First-principles data

YAgSnS3 (space group Pnma) / r2SCAN shifted to the HSE06 gap / RI at 589 nm (along a) 3.41 / refractive index for 589 nm light polarised parallel to the b-axis 3.33 / n_c(589 nm) 2.98
trigonal Ba₂InO₆Ru (space group No. 164) / r2SCAN shifted to the HSE06 gap / ordinary index n_o at 589 nm (E ⊥ c) 2.35 / n_c(589 nm) 2.39
monoclinic FHK (space group No. 12) / r2SCAN+rVV10 shifted to the HSE06 gap / RI at 589 nm (28° from the c axis) 1.35 / refractive index for 589 nm light polarised parallel to the b-axis 1.35 / RI at 589 nm (vibration direction 27° from a) 1.39
NaCeAgSe3 (space group P21/m) / r2SCAN+rVV10 shifted to the HSE06 gap / RI at 589 nm (14° from the c axis) 3.08 / RI at 589 nm (vibration direction 27° from a) 3.50 / refractive index for 589 nm light polarised parallel to the b-axis 3.58
orthorhombic FeMg₁₄O₁₆Sr (space group No. 47) / r2SCAN+U shifted to the HSE06 gap / RI at 589 nm (along a) 1.81 / refractive index for 589 nm light polarised parallel to the b-axis 1.79 / n_c(589 nm) 1.78
CaGa2(SeO3)4 (space group P-1) / r2SCAN shifted to the HSE06 gap / index of refraction at 23° to the b-axis for a wavelength of 589 nm 1.84 / RI at 589 nm (18° from the c axis) 1.94 / RI at 589 nm (vibration direction 7° from a) 1.97
Sr2TiS8O28 (space group P21/c) / r2SCAN shifted to the HSE06 gap / RI at 589 nm (vibration direction 13° from a) 1.63 / RI at 589 nm (37° from the c axis) 1.65 / refractive index for 589 nm light polarised parallel to the b-axis 1.66
triclinic C₂₆H₂₂Ag₂F₁₄O₄S₂ (space group No. 2) / r2SCAN+rVV10 shifted to the HSE06 gap / index of refraction at 32° to the b-axis for a wavelength of 589 nm 1.58 / RI at 589 nm (vibration direction 41° from a) 1.75 / RI at 589 nm (15° from the c axis) 1.77
KYNb6F18 (space group R3) / r2SCAN shifted to the HSE06 gap / ordinary index n_o at 589 nm (E ⊥ c) 3.23 / n_c(589 nm) 3.57
monoclinic Ag₂MoO₄ (space group No. 8) / r2SCAN shifted to the HSE06 gap / RI at 589 nm (vibration direction 26° from a) 2.27 / refractive index for 589 nm light polarised parallel to the b-axis 2.38 / RI at 589 nm (42° from the c axis) 2.40
orthorhombic CuHfNaS₂Se (space group No. 63) / r2SCAN shifted to the HSE06 gap / RI at 589 nm (along a) 2.97 / refractive index for 589 nm light polarised parallel to the b-axis 2.80 / n_c(589 nm) 3.36
rhombohedral Bi₆O₁₂Pu (space group No. 148) / r2SCAN shifted to the HSE06 gap / ordinary index n_o at 589 nm (E ⊥ c) 2.29 / n_c(589 nm) 2.35
triclinic AuO₃Se (space group No. 2) / r2SCAN+rVV10 shifted to the HSE06 gap / index of refraction at 32° to the b-axis for a wavelength of 589 nm 2.09 / RI at 589 nm (vibration direction 44° from a) 2.37 / RI at 589 nm (51° from the c axis) 2.63
SrMn2CrF8 (space group Cmmm) / r2SCAN+U shifted to the HSE06 gap / RI at 589 nm (along a) 1.48 / refractive index for 589 nm light polarised parallel to the b-axis 1.48 / n_c(589 nm) 1.51
monoclinic NiO₈PbS₂ (space group No. 12) / r2SCAN+U shifted to the HSE06 gap / RI at 589 nm (along a) 1.76 / refractive index for 589 nm light polarised parallel to the b-axis 1.77 / index of refraction at 589 nm for light polarized perpendicular to the ab-plane 1.80
monoclinic BeCl₄Tl₂ (space group No. 11) / r2SCAN+rVV10 shifted to the HSE06 gap / refractive index for 589 nm light polarised parallel to the b-axis 2.00 / n (λ = 589 nm, E nearly ⊥ bc) 2.02 / RI at 589 nm (10° from the c axis) 2.02
monoclinic AsCr₂Na₂S₆ (space group No. 12) / r2SCAN shifted to the HSE06 gap / principal refractive index at 589 nm (axis nearly normal to the ab plane) 2.75 / RI at 589 nm (vibration direction 3° from a) 3.55 / refractive index for 589 nm light polarised parallel to the b-axis 3.55
monoclinic HfLa₂MgO₆ (space group No. 14) / r2SCAN shifted to the HSE06 gap / RI at 589 nm (25° from the c axis) 2.03 / refractive index for 589 nm light polarised parallel to the b-axis 2.04 / RI at 589 nm (vibration direction 10° from a) 2.06
orthorhombic AtCaO₂Sb (space group No. 63) / r2SCAN shifted to the HSE06 gap / RI at 589 nm (along a) 2.49 / refractive index for 589 nm light polarised parallel to the b-axis 2.33 / n_c(589 nm) 2.42
TlIn4Cl5 (space group I4/m) / r2SCAN+rVV10 shifted to the HSE06 gap / ordinary index n_o at 589 nm (E ⊥ c) 2.62 / n_c(589 nm) 2.64
triclinic CrF₂O₈P₂V (space group No. 2) / r2SCAN+U shifted to the HSE06 gap / RI at 589 nm (40° from the c axis) 2.11 / RI at 589 nm (vibration direction 47° from a) 2.31 / index of refraction at 47° to the b-axis for a wavelength of 589 nm 2.58
Na3V(SO4)3 (space group P-1) / r2SCAN+U shifted to the HSE06 gap / RI at 589 nm (24° from the c axis) 1.62 / index of refraction at 14° to the b-axis for a wavelength of 589 nm 1.63 / RI at 589 nm (vibration direction 55° from a) 1.65
monoclinic Li₃ScTe₆Y₂ (space group No. 12) / r2SCAN shifted to the HSE06 gap + SOC / index of refraction at 589 nm for light polarized perpendicular to the ab-plane 3.12 / refractive index for 589 nm light polarised parallel to the b-axis 3.59 / RI at 589 nm (along a) 3.60
monoclinic CoKS₃Zr (space group No. 11) / r2SCAN shifted to the HSE06 gap / RI at 589 nm (vibration direction 25° from a) 2.44 / RI at 589 nm (47° from the c axis) 3.04 / refractive index for 589 nm light polarised parallel to the b-axis 3.13
trigonal H₈Mg₅O₉ (space group No. 164) / r2SCAN+rVV10 shifted to the HSE06 gap / ordinary index n_o at 589 nm (E ⊥ c) 1.58 / n_c(589 nm) 1.61
triclinic C₁₃H₁₃NO (space group No. 2) / r2SCAN+rVV10 shifted to the HSE06 gap / refractive index at 589 nm nearly normal to the ac plane 1.70 / RI at 589 nm (vibration direction 10° from a) 1.82 / principal refractive index at 589 nm (axis nearly normal to the ab plane) 2.00
monoclinic C₁₂H₈Br₂N₂O₂Os (space group No. 7) / r2SCAN+rVV10 shifted to the HSE06 gap / RI at 589 nm (3° from the c axis) 1.90 / n (λ = 589 nm, E nearly ⊥ bc) 2.04 / refractive index for 589 nm light polarised parallel to the b-axis 2.09
K3WF7 (space group Cm) / r2SCAN+U shifted to the HSE06 gap / RI at 589 nm (vibration direction 11° from a) 1.48 / RI at 589 nm (50° from the c axis) 1.50 / refractive index for 589 nm light polarised parallel to the b-axis 1.50
triclinic CrF₄O₂ (space group No. 2) / r2SCAN+rVV10 shifted to the HSE06 gap / RI at 589 nm (45° from the c axis) 0.88 / RI at 589 nm (vibration direction 17° from a) 1.63 / index of refraction at 30° to the b-axis for a wavelength of 589 nm 1.90
orthorhombic ClH₃Mg₂O₃ (space group No. 62) / r2SCAN shifted to the HSE06 gap / RI at 589 nm (along a) 1.59 / refractive index for 589 nm light polarised parallel to the b-axis 1.58 / n_c(589 nm) 1.59
monoclinic C₇H₇BO₃ (space group No. 9) / r2SCAN+rVV10 shifted to the HSE06 gap / RI at 589 nm (17° from the c axis) 1.54 / RI at 589 nm (vibration direction 12° from a) 1.91 / refractive index for 589 nm light polarised parallel to the b-axis 2.14
triclinic Ba₂CaO₆Re (space group No. 2) / r2SCAN shifted to the HSE06 gap / RI at 589 nm (vibration direction 29° from a) 0.06 / index of refraction at 58° to the b-axis for a wavelength of 589 nm 0.08 / principal refractive index at 589 nm (axis nearly normal to the ab plane) 0.13